First-principles data

Task: estimate the EAM (force field) result for orthorhombic Au2Ag3 (space group Immm, No. 71).
Answer: lowest ω_opt(Γ) (< 0 if imaginary) 47.65 1/cm

Q: What does LDA give for AuCu3-type lanthanum tristannide?
A: The lowest ω_opt(Γ) (< 0 if imaginary) is 59.10 1/cm.

Task: estimate the PET-MAD-S 1.6 (machine-learned potential) result for monoclinic Ag2MgSiS2Se2 (space group C2, No. 5).
Answer: lowest ω_opt(Γ) (< 0 if imaginary) 41.27 1/cm

Task: estimate the r2SCAN result for monoclinic Cs4CdZnSn2 (space group C2/m, No. 12).
Answer: lowest ω_opt(Γ) (< 0 if imaginary) 30.22 1/cm

Q: What does PET-OMat-S (machine-learned potential) give for rhombohedral Y3InAlN5 (space group R3m, No. 160)?
A: The lowest ω_opt(Γ) (< 0 if imaginary) is 69.63 1/cm.

Task: estimate the PBEsol result for CrMnRh4Al2 (space group P4/mmm).
Answer: lowest ω_opt(Γ) (< 0 if imaginary) 125.6 1/cm

Q: What does MACE-MPA-0 (machine-learned potential) give for Ba3Bi2O7 (space group I4/mmm)?
A: The lowest ω_opt(Γ) (< 0 if imaginary) is 21.09 1/cm.

Q: What does SevenNet-0 (machine-learned potential) give for hexagonal ZrMn6GaGe5 (space group P-6m2, No. 187)?
A: The lowest ω_opt(Γ) (< 0 if imaginary) is -87.76 1/cm.

Task: estimate the PET-OMat-S (machine-learned potential) result for C15b MgLuNi4.
Answer: lowest ω_opt(Γ) (< 0 if imaginary) 130.4 1/cm

Q: What does r2SCAN give for orthorhombic CaGd3Se4 (space group Cmmm, No. 65) (remark: not the ground state)?
A: The lowest ω_opt(Γ) (< 0 if imaginary) is 50.08 1/cm.

Q: What does LDA give for hexagonal RbPbBi (space group P6_3mc, No. 186)?
A: The lowest ω_opt(Γ) (< 0 if imaginary) is 27.55 1/cm.

Task: estimate the PET-MAD-S 1.6 (machine-learned potential) result for orthorhombic CaYAu2Ga4 (space group Amm2, No. 38).
Answer: lowest ω_opt(Γ) (< 0 if imaginary) 68.13 1/cm

Task: estimate the LDA result for half-Heusler ZrPtPb.
Answer: lowest ω_opt(Γ) (< 0 if imaginary) 146.2 1/cm

Q: What does r2SCAN give for tetragonal Li4UO5 (space group I4/m, No. 87) (+2.25% (001) biaxial strain)?
A: The lowest ω_opt(Γ) (< 0 if imaginary) is 126.3 1/cm, the average high-frequency dielectric constant is 3.921, the polarization-averaged long-wavelength refractive index is 1.980 and the double refraction (ne − no) is 0.065.

Task: estimate the PBEsol result for tetragonal Ta2Ni3 (space group P4/nmm, No. 129).
Answer: lowest ω_opt(Γ) (< 0 if imaginary) 60.53 1/cm

Task: estimate the PBEsol result for YHfNO2 (space group I212121).
Answer: lowest ω_opt(Γ) (< 0 if imaginary) 11.22 1/cm, average high-frequency dielectric constant 5.936 and polarization-averaged long-wavelength refractive index 2.436